Computed values

| Compound | Symmetry | Case | Functional | Remark | Maximum zone-center phonon frequency (no LO-TO splitting) [cm⁻¹] |
|---|---|---|---|---|---|
| ScBr2I | #194 | - | PET-OMat-S (machine-learned potential) | without LO-TO splitting | 295 |
| lithium iridium telluride (LiIrTe2) | #164 | shear strain of +6.75% between the [11-20] and [1-100] directions | PET-OMAD-S (machine-learned potential) | without LO-TO splitting | 332 |
| TiPtS2Se2 | #164 | - | r2SCAN+D3(BJ) | without LO-TO splitting | 350 |
| BaCdAsH | P4/nmm | on the lattice of BaMgAsH | HSE06 hybrid DFT | without LO-TO splitting | 802 |
| Sc2Ru3In | Cmmm | - | HSE12s | without LO-TO splitting | 267 |
| cadmium beryllium telluride (CdBe4Te5) | #119 | - | DFT (PBEsol) | without LO-TO splitting | 516 |
| LiCu3TiTe4 | P-43m | - | rev-vdW-DF2 | without LO-TO splitting | 323 |
| Ni2B | I4/mcm | +2% biaxial strain in the (001) plane, other dimensions held | DFT (PBEsol) | without LO-TO splitting | 454 |
| Mg5ZnS3Se3 | #146 | - | DFT (PBEsol) | without LO-TO splitting | 335 |
| TiNbCN | #166 | - | PET-OMAD-S (machine-learned potential) | without LO-TO splitting | 676 |
| lithium nickel phosphide (LiNi2P2) | #139 | biaxially strained by +1.5% in the (001) plane | HSE06 hybrid DFT | without LO-TO splitting | 505 |
| Ga2Al2N3P | Cmm2 | +1.5% biaxial strain in the (001) plane | r2SCAN meta-GGA | without LO-TO splitting | 603 |
| HfTaNbC2 | Imm2 | - | HSE06 hybrid DFT | without LO-TO splitting | 660 |
| B2 NiMn | #221 | -0.8% [110] uniaxial strain | DFT (PBEsol) | without LO-TO splitting | 262 |
| HfZrMoRh intermetallic | #216 | - | PET-OMat-S (machine-learned potential) | without LO-TO splitting | 186 |
| Cr2Ir | Cmcm | +1.12% shear strain between [100] and [010] | PET-OMat-S (machine-learned potential) | without LO-TO splitting | 266 |